## Ag3Au4Al [P4/mmm]
r2SCAN meta-GGA results
electronic density of states at the Fermi level N(E_F): 0.25 per eV per atom

## Ag₂EuBaSe₂F₂ [P4mm, no. 99]
r2SCAN meta-GGA results
electronic density of states at the Fermi level N(E_F): 0.15 per eV per atom